DFT results

PBEsol, from the optical spectrum predicts that orthorhombic Ti2B3 [Cmcm] (wavelength: 450, thickness: 10) has a Drude plasma energy ħω_p of 3.85 eV.

r²SCAN+rVV10 gives orthorhombic NiCs2Te4 [Cmcm] a mass density of 4.95 g/cm³ and an atomization energy per atom of 3.01 eV per atom.

r²SCAN+rVV10 predicts that cubic InTeCl (indium telluride chloride) [P213] has a mass density of 4.76 g/cm³, an energy relative to competing phases of 53 meV/atom and an atomization energy per atom of 2.98 eV per atom.

r2SCAN gives orthorhombic TiPN3 [Amm2] an atomic volume of 12.7 Å^3/atom.

r²SCAN+rVV10 gives thortveitite-type indium pyrosilicate a mass density of 5.05 g/cm³, an energy relative to competing phases of -27 meV/atom and an atomization energy per atom of 5.73 eV per atom. Measurements on In2Si2O7 (C2/m) find a density of 5112 kg/m³.

a calculation of effective masses (r²SCAN on HSE06's structure, without spin-orbit coupling) gives monoclinic Na2CO3 (disodium carbonate) [C2/m] a ⟨mh*⟩ of 3.53 mₑ, an electron DOS mass of 0.62 mₑ, an effective electron mass mn* in the direction of lowest mass of 0.59 mₑ, a m*e along the heaviest axis of 0.65 mₑ, an energy of the next band above the CBM at the same k-point, relative to the CBM of 1.64 eV and a hole density-of-states effective mass of 5.18 mₑ.

r²SCAN+rVV10 gives Cs2TiS3 [Cmcm] a magnetic moment of 0.00 Bohr magnetons per atom.

PBEsol, fully quasi-harmonic predicts that monoclinic TcSiP [C2/m] has a fully quasi-harmonic average linear thermal expansivity at 300 K using the PBEsol functional of 5.9 ppm/°C.

HSE06 gives orthorhombic PbLi2O2 [Fdd2] a ΔEf of -1.40 eV per atom.

r²SCAN+rVV10 gives cubic CoNaCs2F6 [Fm-3m] (without spin polarization) a ΔEf of -2.81 eV per atom.

PBEsol with the coupling to phonons gives tetragonal CdBa2 [I4/mmm] a Sommerfeld constant γ of 12.04 mJ/(mol K²).

r2SCAN gives ThAl [Cmcm] an atomic volume of 27.0 Å^3/atom.